First-principles data

[r2SCAN meta-GGA] InAg₃La₂ in Cm: room-temperature resistivity = 73.9 μΩ-cm